DFT results

Q: What does optB88-vdW//rev-vdW-DF2 give for AlH(CH3) adsorbed on the mixed aluminum/scandium-terminated (111) face of Al3Sc already covered with 5.2 iodine atoms per square nanometer (1.16 nm² cell) (remark: the same calculation in rev-vdW-DF2 missed its lab check on clean surfaces; an adsorbed state may be short-lived)?
A: The E_ads − E_ads(clean surface), positive if weaker is 0.30 eV.

Q: What does r2SCAN+rVV10//rev-vdW-DF2 give for SiH2CH3* on Si-terminated tetragonal WSi2(112) with O* preadsorbed at 12.9 nm⁻² (1.24 nm² cell) (remark: the same calculation in rev-vdW-DF2 missed its lab check on clean surfaces; the surface itself rearranges; an adsorbed state may be short-lived; may include a further rebuilding of the surface)?
A: The E_ads − E_ads(clean surface), positive if weaker is 0.71 eV.

Task: estimate the rev-vdW-DF2 result for Mo(N(CH3)2)4 coadsorbed with 14.3 Zn per nm² on Mo(110) (1.75 nm² cell) (remark: this method missed its lab check on clean surfaces; an adsorbed state may be short-lived; it binds differently on the clean surface).
Answer: E_ads − E_ads(clean surface), positive if weaker 3.03 eV

Q: What does rev-vdW-DF2 give for TiCpCl3 adsorbed on Al-terminated γ-TiAl(110) precovered with 6.6 H per nm² (1.37 nm² cell) (remark: this method missed its lab check on clean surfaces; the layer rearranges into a lower form than its reference; it binds differently on the clean surface)?
A: The E_ads − E_ads(clean surface), positive if weaker is -0.83 eV.

Q: What does rev-vdW-DF2 give for MoCl5 adsorbed on Si-terminated Mo3Si(110) precovered with 14.8 H per nm² (1.35 nm² cell) (remark: this method missed its lab check on clean surfaces; the layer rearranges into a higher form than its reference, and a lower one may exist; it may split as it lands)?
A: The E_ads − E_ads(clean surface), positive if weaker is 0.50 eV.

Q: What does r2SCAN+rVV10//rev-vdW-DF2 give for Ti(N(CH3)2)4 adsorbed on Si-terminated C54-TiSi2(111) precovered with 3.9 N(CH3)2 per nm² (1.82 nm² cell) (remark: the same calculation in rev-vdW-DF2 missed its lab check on clean surfaces; the search may have missed a lower arrangement of the layer; it binds differently on the clean surface)?
A: The E_ads − E_ads(clean surface), positive if weaker is 1.39 eV.

Q: What does optB88-vdW//rev-vdW-DF2 give for (CH3)2NNH2 on NH/Ir(111) at a precoverage of 7.8 NH/nm² (1.03 nm² cell) (remark: the same calculation in rev-vdW-DF2 missed its lab check on clean surfaces; the layer has a lower arrangement that the search missed; it binds differently on the clean surface)?
A: The E_ads − E_ads(clean surface), positive if weaker is 0.97 eV.

Task: estimate the r2SCAN+rVV10//rev-vdW-DF2 result for SiH3SiH2/CO-covered δ-Ni2Si(100) (b < a < c, Ni-terminated, 5.7 CO/nm²) (1.05 nm² cell) (remark: the same calculation in rev-vdW-DF2 missed its lab check on clean surfaces; the layer rearranges into a higher form than its reference, and a lower one may exist; a bond is so stretched that an adsorbate may be little more than its pieces).
Answer: E_ads − E_ads(clean surface), positive if weaker 1.47 eV

Q: What does r2SCAN+rVV10//rev-vdW-DF2 give for Rh(C2H4)2(acac) adsorbed on Rh(211) precovered with 4.5 Si per nm² (1.78 nm² cell, acac: acetylacetonate) (remark: the same calculation in rev-vdW-DF2 missed its lab check on clean surfaces; the slab's lower magnetic state isn't used; it binds differently on the clean surface)?
A: The E_ads − E_ads(clean surface), positive if weaker is -0.39 eV.

Q: What does RPBE//rev-vdW-DF2 give for O* on Ru(0001) in the presence of 3.1 adsorbed Me-amd per nm² (1.59 nm² cell, Me-amd: N,N'-dimethylacetamidinate) (remark: the same calculation in rev-vdW-DF2 missed its lab check on clean surfaces; the clean surface's cell may differ in width)?
A: The E_ads − E_ads(clean surface), positive if weaker is 0.18 eV.

Task: estimate the r2SCAN+rVV10//rev-vdW-DF2 result for Al(CH3)2Cl adsorbed on Al/Ni-terminated NiAl(110) precovered with 2.4 dmap per nm² (1.64 nm² cell, dmap: 1-dimethylamino-2-propoxide) (remark: the same calculation in rev-vdW-DF2 missed its lab check on clean surfaces; the layer has a lower arrangement that the search missed; the clean surface's cell may differ in width).
Answer: E_ads − E_ads(clean surface), positive if weaker 0.49 eV

Q: What does optB88-vdW//rev-vdW-DF2 give for SiH3SiH2SiH2 on EtCp-precovered (1.9 nm⁻²) Ni/Si-terminated NiSi(111) (1.54 nm² cell) (remark: the same calculation in rev-vdW-DF2 missed its lab check on clean surfaces; the clean surface's cell may differ in width)?
A: The E_ads − E_ads(clean surface), positive if weaker is -0.18 eV.

Task: estimate the optB88-vdW//rev-vdW-DF2 result for HI* on Si-terminated tetragonal MoSi2(112) with I* preadsorbed at 5.6 nm⁻² (1.24 nm² cell) (remark: the same calculation in rev-vdW-DF2 missed its lab check on clean surfaces; the surface itself rearranges; an adsorbed state may be short-lived; the search may have missed a lower arrangement of the layer).
Answer: E_ads − E_ads(clean surface), positive if weaker 0.08 eV

Q: What does optB88-vdW//rev-vdW-DF2 give for adsorbed CoH(PF3)3 on CoSi(100) (mixed Co/Si termination, 15.4 Si/nm² preadsorbed) (1.56 nm² cell) (remark: the same calculation in rev-vdW-DF2 missed its lab check on clean surfaces; the layer is metastable; the clean surface was searched harder than the layer)?
A: The E_ads − E_ads(clean surface), positive if weaker is 0.50 eV.

Q: What does RPBE//rev-vdW-DF2 give for SiH2I2 adsorbed on Ru/Si-terminated CsCl-type RuSi(110) precovered with 12.3 F per nm² (0.97 nm² cell) (remark: the same calculation in rev-vdW-DF2 missed its lab check on clean surfaces; the surface itself rearranges; the layer rearranges into a lower form than its reference; an adsorbed state may be short-lived; it may split as it lands; the layer has a lower arrangement that the search missed; may include a further rebuilding of the surface; it binds differently on the clean surface)?
A: The E_ads − E_ads(clean surface), positive if weaker is 1.45 eV.

Q: What does RPBE//rev-vdW-DF2 give for TaCl5/Si-terminated TaSi2(10-12) with an H precoverage of 13.8 nm⁻² (1.53 nm² cell) (remark: the same calculation in rev-vdW-DF2 missed its lab check on clean surfaces; the clean surface was searched harder than the layer; it binds differently on the clean surface)?
A: The E_ads − E_ads(clean surface), positive if weaker is 0.21 eV.

Task: estimate the rev-vdW-DF2 result for CH3O-precovered (7.8 nm⁻²), Si-terminated NbSi2(10-12) with adsorbed SiH3SiH2SiH2 (1.53 nm² cell) (remark: this method missed its lab check on clean surfaces; the surface itself rearranges; the layer rearranges into a higher form than its reference, and a lower one may exist; an adsorbed state may be short-lived).
Answer: E_ads − E_ads(clean surface), positive if weaker 1.88 eV

Task: estimate the RPBE//rev-vdW-DF2 result for Al(CH3)2Cl adsorbed on Al/Co-terminated CoAl(110) precovered with 6.6 CH3 per nm² (0.91 nm² cell) (remark: the same calculation in rev-vdW-DF2 missed its lab check on clean surfaces; the layer rearranges into a higher form than its reference, and a lower one may exist; an adsorbed state may be short-lived; it may split as it lands).
Answer: E_ads − E_ads(clean surface), positive if weaker 1.74 eV

Task: estimate the RPBE//rev-vdW-DF2 result for Al(CH3)2Cl adsorbed on Al-terminated RuAl(100) precovered with 1.9 chd per nm² (1.61 nm² cell, chd: 1,3-cyclohexadiene) (remark: the same calculation in rev-vdW-DF2 missed its lab check on clean surfaces; the clean surface's cell may differ in width).
Answer: E_ads − E_ads(clean surface), positive if weaker 0.40 eV

Q: What does optB88-vdW//rev-vdW-DF2 give for Rh(CH2CHCH) on Al/Rh-terminated RhAl(110) with 11.9 preadsorbed Al atoms/nm² (1.01 nm² cell) (remark: the same calculation in rev-vdW-DF2 missed its lab check on clean surfaces; it binds differently on the clean surface)?
A: The E_ads − E_ads(clean surface), positive if weaker is -2.51 eV.

Q: What does optB88-vdW//rev-vdW-DF2 give for SiH3Cl adsorbed on Si-terminated IrSi(011) (axes b < a < c) precovered with 2.5 CH2CHCH2 per nm² (1.57 nm² cell) (remark: the same calculation in rev-vdW-DF2 missed its lab check on clean surfaces; an adsorbed state may be short-lived)?
A: The E_ads − E_ads(clean surface), positive if weaker is 0.02 eV.

Q: What does RPBE//rev-vdW-DF2 give for HI adsorbed on Al-terminated Al3Ti(110) precovered with 6.4 I per nm² (1.4 nm² cell) (remark: the same calculation in rev-vdW-DF2 missed its lab check on clean surfaces; an adsorbed state may be short-lived; the layer has a lower arrangement that the search missed)?
A: The E_ads − E_ads(clean surface), positive if weaker is 0.03 eV.

Q: What does r2SCAN+rVV10//rev-vdW-DF2 give for TaI5/Al-terminated Al3Ta(110) with an H precoverage of 17.2 nm⁻² (1.4 nm² cell) (remark: the same calculation in rev-vdW-DF2 missed its lab check on clean surfaces; the surface itself rearranges; it may split as it lands; an adsorbed state may be short-lived; the search may have missed a lower arrangement of the layer; may include a further rebuilding of the surface; it binds differently on the clean surface)?
A: The E_ads − E_ads(clean surface), positive if weaker is 0.70 eV.